DFT results

According to PBEsol, V5Ir (No. 65) has an electronic DOS in a window of about ±0.2 eV centered on the Fermi energy of 0.772 states/eV per atom, a Hill-averaged shear modulus GH of 90.87 GPa, a Hill Young's modulus EH of 241.9 GPa, a polycrystalline Poisson's ratio ν (Hill average) of 0.331, an aggregate compressional wave velocity VP of 6.145 km s⁻¹ and a transverse wave speed cT in a polycrystalline solid of 3.089 km s⁻¹.